MgOsSi [I4mm]; r2SCAN; E_f -0.32 eV atom⁻¹
W8B2C7 [R-3m]; r2SCAN; E_f -0.19 eV atom⁻¹
AgAsS2 [Pc]; PBE; E_f -0.10 eV atom⁻¹
ZrNb2Fe3C [I4_1/amd]; r2SCAN; E_f -0.28 eV atom⁻¹